r2SCAN+rVV10 gives SrLaAuTe3 (space group Pnma) an electron DOS mass mde of 1.1 m_e, an effective density of states at the conduction band edge at room temperature of 3e+19 cm⁻³, an energy separation between the two lowest conduction bands of 0.00 eV, a valence-band hole effective mass of 0.57 m_e, a density-of-states mass md* for holes of 0.75 m_e and an effective DOS Nv (T = 300 K) of 1.6e+19 cm⁻³.
r²SCAN gives intermetallic Ba2In2Ga (space group #12) a bare plasma frequency ωpl of 2.15 eV, a r.m.s. Fermi speed of 3.45 ×10⁵ m/s, a λ × ρ0 of 38.8 ×10⁻¹⁶ Ω m², a minimum plasma frequency of 1.18 eV, a largest intraband plasma frequency of 2.93 eV and a ρλ product along the best axis of 21.3 ×10⁻¹⁶ Ω m².
r²SCAN predicts that intermetallic HfCoIrZn (space group #216) has an elastic constant C11 of 228 GPa, an elastic constant C12 of 156 GPa and an elastic constant C44 of 94.4 GPa.
r2SCAN+rVV10 predicts that C12H12N2O16Yb2 (space group #2) has a magnetic moment per atom of 0.0 μB/atom.
r²SCAN gives BaPdScS3 (barium palladium scandium sulfide) (space group #63) a mean atomic volume of 22 Å3/atom.
r²SCAN predicts that CsK3Au2H6 (cesium potassium gold hydride) (space group #164) has an E_above_hull of 60 meV per atom, a cohesive energy per atom of 2.26 eV per atom, a density of 3.81 g cm⁻³ and a ΔHf (incl. SOC) of -0.257 eV per atom.
r²SCAN predicts that La2AgAl (space group P4/mmm) has a La 5d orbital occupancy per atom of 2.3, a lanthanum 5d band centre (filled states only, Fermi level at zero) of -1.69 eV, a La 4f orbital occupancy per atom of 0.1, a lanthanum 4f band centre (filled states only, Fermi level at zero) of -1.20 eV, an Ag 4d orbital occupancy per atom of 9.7 and a silver 4d band centre (filled states only, Fermi level at zero) of -4.97 eV.
r²SCAN predicts that Ag3MgF6 (silver magnesium fluoride) (space group #14) has a fully spin-polarised energy range at the top of the valence band of 0.04 eV and an E_CBM(opposite spin) − E_CBM of 1.92 eV.
r2SCAN+rVV10 gives Cs2KGdI6 (space group Fm-3m) a principal component of the electric field gradient at the cesium site of 0.00 ×10²¹ V/m², a principal component of the electric field gradient at the potassium site of 0.00 ×10²¹ V/m², a principal component of the electric field gradient at the gadolinium site of 0.00 ×10²¹ V/m², a principal component of the electric field gradient at the iodine site of 8.88 ×10²¹ V/m², a η of the EFG at I of 0.00 and a magnitude of CQ(I) of 148 MHz.
r²SCAN predicts that CaLaNi8C2 (calcium lanthanum nickel carbide) (space group #191) has an elastic constant C11 of 223 GPa, an elastic constant C12 of 148 GPa, an elastic constant C13 of 93.0 GPa, an elastic constant C33 of 300 GPa and an elastic constant C44 of 61.7 GPa.
r²SCAN predicts that Mn5GeB2 (space group #140) has a bulk modulus B of 126 GPa.
r2SCAN shifted to the HSE06 gap predicts that Li4OsH6 (lithium osmium hydride) (space group #167) has a n∞ of 1.98, an ε∞ of 3.94, a refractive index at 589 nm of 2.04, a long-wavelength Δn of 0.016, a birefringence at a wavelength of 589 nm of 0.020 and a Vd of 25.
r²SCAN gives Na2Li5Sn4 (space group R-3m) an average atomic basin volume of sodium from Bader analysis of 10.3 Å3, an average atomic basin volume of lithium from Bader analysis of 4.4 Å3 and an average atomic basin volume of tin from Bader analysis of 53.2 Å3.
r²SCAN predicts that intermetallic Sc2RuZn3 (space group #194) has a magnitude of CQ(Ru) of 59.2 MHz, a highest nuclear quadrupole resonance frequency of ruthenium of 17.8 MHz, a principal component of the electric field gradient at the zinc site of -4.45 ×10²¹ V/m², a η of the EFG at Zn of 0.66, a magnitude of CQ(Zn) of 13.1 MHz and a highest nuclear quadrupole resonance frequency of zinc of 3.67 MHz.
r²SCAN predicts that Ni2CoGe (nickel cobalt germanide) (space group #139) has a magnitude of CQ(Ge) of 1.53 MHz and a highest nuclear quadrupole resonance frequency of germanium of 0.255 MHz.
r2SCAN+SOC gives In3ZrF7 (indium zirconium fluoride) (space group #1) an electronic band gap at the r2SCAN+SOC level of 2.32 eV.